First-principles data

Within DFT-PBEsol, the band of the skeletal bend at N bonded to two C and Mo (mixed with the skeletal bend at Mo bonded to three N and O; torsion of CH3 bonded to N; one mode per cell) at the reacting site before the step O-Mo(NMe2)3* → O-MoH(NMe2)2* + MeN=CH2 (earlier: Mo(NMe2)4 binds at O-H and loses NMe2 as HNMe2) on hydroxylated α-cristobalite SiO2(101) (single silanols, 4.9 OH/nm²) (slab model with a cell area of 1.6 nm²) (remark: not checked against measurements; less sure, as it couples to atoms that were held; rough, from few k-points) is found to have an infrared intensity (per cell, summed over both in-plane directions) of 20 km/mol.